Calculated properties

rev-vdW-DF2 gives CdSiS in P3m1 (remark: without LO-TO splitting) a highest-frequency Γ mode without LO–TO splitting of 497 cm^-1.